Calculated properties

With r2SCAN meta-GGA, we obtain for orthorhombic Y3CuAu2Cd2In [Amm2, no. 38] an ωp of 3.85 eV, a Fermi-surface rms average of vF of 4.25 ×10⁵ m/s, a λ × ρ0 of 16.4 ×10⁻¹⁶ Ω m², a smallest principal plasma frequency of 2.91 eV, a maximum plasma energy ħω_p of 5.24 eV and a ρλ along the most favorable axis of 8.84 ×10⁻¹⁶ Ω m².
With r2SCAN meta-GGA, we obtain for monoclinic Ag3Au4Al2 [C2/m, no. 12] an ωp of 6.31 eV, a Fermi-surface rms average of vF of 10.7 ×10⁵ m/s, a λ × ρ0 of 13.7 ×10⁻¹⁶ Ω m², a smallest principal plasma frequency of 5.63 eV, a maximum plasma energy ħω_p of 6.77 eV and a ρλ along the most favorable axis of 11.8 ×10⁻¹⁶ Ω m².
With r2SCAN meta-GGA, we obtain for rhombohedral GdAuAl4Ge2 [R-3m, no. 166] an ωp of 3.69 eV, a Fermi-surface rms average of vF of 7.38 ×10⁵ m/s, a λ × ρ0 of 27.5 ×10⁻¹⁶ Ω m², a smallest principal plasma frequency of 1.81 eV, a maximum plasma energy ħω_p of 4.34 eV and a ρλ along the most favorable axis of 20.0 ×10⁻¹⁶ Ω m².
With r2SCAN meta-GGA, we obtain for tetragonal Ac2AuO2 [I4/mmm, no. 139] an ωp of 3.27 eV, a Fermi-surface rms average of vF of 5.36 ×10⁵ m/s, a λ × ρ0 of 24.8 ×10⁻¹⁶ Ω m², a smallest principal plasma frequency of 1.29 eV, a maximum plasma energy ħω_p of 3.90 eV and a ρλ along the most favorable axis of 17.3 ×10⁻¹⁶ Ω m².
With r2SCAN meta-GGA, we obtain for triclinic Ag4Al5 [P-1, no. 2] an ωp of 6.32 eV, a Fermi-surface rms average of vF of 9.23 ×10⁵ m/s, a λ × ρ0 of 12.2 ×10⁻¹⁶ Ω m², a smallest principal plasma frequency of 6.01 eV, a maximum plasma energy ħω_p of 6.61 eV and a ρλ along the most favorable axis of 11.3 ×10⁻¹⁶ Ω m².
With r2SCAN meta-GGA, we obtain for orthorhombic Ta6W5Ge [Immm, no. 71] an ωp of 4.04 eV, a Fermi-surface rms average of vF of 4.36 ×10⁵ m/s, a λ × ρ0 of 14.4 ×10⁻¹⁶ Ω m², a smallest principal plasma frequency of 3.70 eV, a maximum plasma energy ħω_p of 4.35 eV and a ρλ along the most favorable axis of 11.8 ×10⁻¹⁶ Ω m².
Calculations on monoclinic Ag4SF2 [P2/m, no. 10] with r2SCAN meta-GGA yield an ωp of 2.18 eV, a Fermi-surface rms average of vF of 3.99 ×10⁵ m/s, a λ × ρ0 of 46.2 ×10⁻¹⁶ Ω m², a smallest principal plasma frequency of 0.60 eV, a maximum plasma energy ħω_p of 2.71 eV and a ρλ along the most favorable axis of 27.5 ×10⁻¹⁶ Ω m².
Calculations on orthorhombic Ca2Ag3Sn [Fmmm, no. 69] with r2SCAN meta-GGA yield an ωp of 3.88 eV, a Fermi-surface rms average of vF of 6.75 ×10⁵ m/s, a λ × ρ0 of 23.5 ×10⁻¹⁶ Ω m², a smallest principal plasma frequency of 3.46 eV, a maximum plasma energy ħω_p of 4.59 eV and a ρλ along the most favorable axis of 16.2 ×10⁻¹⁶ Ω m².